Calculated properties

* reidite (ZrSiO4) (space group I41/a), (001) surface, 10.5 Å film: HSE06@PBE theoretical E_g (direct) 6.370 eV
* Zn4Hg5S3Te6 (space group #1): Stillinger-Weber (force field) shear modulus (VRH average) 20.69 GPa, Hill Young's modulus E_H 55.52 GPa, highest Γ-point phonon frequency of the simulation cell 393.2 cm⁻¹, enthalpy of mixing ΔH_mix from the P3m1 end members Hg3STe2 and Zn3STe2 6.283 meV/atom, Poisson's ratio (Hill) 0.342, speed of sound (longitudinal, polycrystalline) 3.516 km s⁻¹
* ordered Mg0.75Zn0.25O (space group #221), N_{O} defect (next to 6 Mg), 1 in 16: PBEsol (remark: doubtful: the moment doesn't fit the electron count, so bands are partly filled on this k-mesh) total spin moment m_s of the cell 0.814 μ_B, max. atomic spin moment m_s 0.344 μ_B
* InAl2PAs2 (space group I-4m2), (100) surface, 6.1 Å film: HSE06@PBE theoretical bandgap 0.74 eV
* Al4P3As (space group R3m): PBE+D3(BJ) theoretical bandgap 1.34 eV
* Y2ScIn3Al2N8 (space group Pm): vdW-DF (remark: doubtful: it includes the strain energy of another functional's geometry) ΔH_f -0.92 eV per atom
* ordered RuGe0.25Sn0.75 (space group #146): SCAN (remark: doubtful: it includes the strain energy of another functional's geometry) ΔH_f -0.08 eV per atom
* (100)-oriented rutile GeO2 surface, 4.4 Å film: PBE+D3(BJ) E_vac − E_VBM 8.70 eV